Q: What does PET-OMat-S (machine-learned potential) give for ordered Ge$_{2.5}$Si$_{0.5}$N$_4$ (I$\bar{4}$) (+0.5% biaxial strain in the (001) plane)?
A: The elastic strain energy is 0.484 meV/atom and the average of the two in-plane principal stresses (tension taken as positive) is 1.362 GPa.

Task: estimate the GGA-PBEsol result for Ga4AlPAs4 (R3m).
Answer: volume per atom 22.2 Å3/atom

Q: What does DFT-LDA give for TiZrPb$_2$O$_6$ (R3m)?
A: The ρ is 8.304 g/cc, the a-axis length is 5.662 Å and the unit-cell edge length c is 14.03 Å.

Q: What does r2SCAN meta-GGA give for PbS (P6$_3$/mmc)?
A: The ρ is 6.126 g/cc, the mean nearest-neighbour distance is 2.886 Å, the a-axis length is 4.998 Å, the unit-cell edge length c is 5.996 Å and the average distance from the Pb site to its 4 nearest neighbors is 2.914 Å.
In the lab, PbS (cubic, Fm-3m) shows a density of 7500 kg/m³, or 7.5 g/cm³ (299 K).

Task: estimate the r2SCAN meta-GGA result for Nb$_3$Ta$_2$C$_2$N$_3$ (Amm2).
Answer: heat of formation -0.96 eV per atom

Q: What does GGA-PBEsol give for Al$_5$P$_2$As$_2$Sb (I$\bar{4}$m2) (on the lattice of Ga5P2As2Sb)?
A: The mean nearest-neighbour distance is 2.433 Å and the average distance from the Al site to its 4 nearest neighbors is 2.453 Å.

Task: estimate the r2SCAN meta-GGA result for CdZnIn4O8 (F-43m) (+1.5% uniaxial strain along [001]) (remark: doubtful).
Answer: harmonic mean of the directional hole effective masses 2.601 m0

Task: estimate the DFT-LDA result for SnMgO$_2$ (I4mm).
Answer: heat of formation -1.94 eV per atom

Task: estimate the HSE06@PBE result for AlGa$_2$As$_3$ (Imm2) (+0.8% biaxial strain in the (001) plane).
Answer: calculated minimum direct band gap 1.490 eV

Q: What does PET-OMAD-S (machine-learned potential) give for ordered W$_{0.25}$Mo$_{0.75}$N (P$\bar{6}$m2)?
A: The volume per atom is 9.9 Å3/atom.

Q: What does PBE+D3(BJ) give for ordered Hf$_{0.5}$Zr$_{0.5}$S$_2$ (P$\bar{3}$m1) (on the lattice of HfTiS4) (remark: without LO-TO splitting)?
A: The highest optical phonon frequency at Γ is 374 1/cm.

Q: What does HSE06@PBE give for AlBN$_2$ (Amm2) (at 1 GPa)?
A: The calculated minimum direct band gap is 4.538 eV.